First-principles data

When H2 adsorbed on amorphous SiO2 with 4.1 OH per nm², carrying the product of O-H* + MoO2Br2 → O-MoO2Br* + HBr (1.45 nm² cell) is calculated with r2SCAN+rVV10 (remark: one patch of a glass that a learned potential made; the slab has a lower form), the smallest adsorbate–substrate H–H separation is 2.07 Å and the net Bader charge on the adsorbed molecule is 0.01 e.